beta-Mg2P2O7 (space group C2/m), (11-1) surface, ending in half a plane of O over half a plane of O and P, from the bulk band edges by HSE06 hybrid DFT → electron affinity 2.64 eV
BaSn2S4 (space group Pnma, #62), (100) slab, S-terminated, with 2 Sn beneath, from the bulk band edges by r²SCAN+rVV10 → electron affinity 3.97 eV
orthorhombic gadolinium orthoaluminate, (001) slab, terminated by 2 O, with O beneath, from the bulk band edges by r2SCAN meta-GGA → electron affinity 1.93 eV
Ba4RhO6 (space group R-3c, #167), (11-20) slab, terminated by 2 Ba, with 2 O beneath, from the bulk band edges by r2SCAN meta-GGA → electron affinity 2.19 eV
antifluorite rubidium(I) oxide, (331) slab, Rb-terminated, with O beneath, from the bulk band edges by HSE06 hybrid DFT → electron affinity -0.21 eV
barium tungsten oxide-II, (010) slab, terminated by half a layer of O, with half a layer of O, O, O, BaW, half a layer of O and O beneath, from the bulk band edges by HSE06 hybrid DFT → electron affinity 2.40 eV
AgIn2SbTe2 (space group I-4m2), (001) surface, ending in half a plane of Ag over Te, from the bulk band edges by r²SCAN+rVV10 → electron affinity 4.77 eV
LiPrO2 (space group P2_1/c, #14), (102) slab, PrO-terminated, with O beneath, from the bulk band edges by r2SCAN meta-GGA (remark: 4f levels left out) → electron affinity 0.44 eV
CuAlSeS (space group Cc, #9), (11-1) slab, Se-terminated, with Al, Se and Al beneath, from the bulk band edges by r2SCAN meta-GGA → electron affinity 3.70 eV
SrTm2O4 (space group Pnma, #62), (001) slab, O-terminated, with O and Sr beneath, from the bulk band edges by r2SCAN meta-GGA (remark: 4f levels left out) → electron affinity 1.25 eV
AgNiF5 (space group C2/c, #15), (100) slab, F-terminated, with F and AgNiF beneath, from the bulk band edges by r²SCAN+U → electron affinity 7.77 eV
strontium yttrium tantalate (space group I4/m, #87), (110) slab, O-terminated, with YTaO2 beneath, from the bulk band edges by r2SCAN meta-GGA → electron affinity 1.43 eV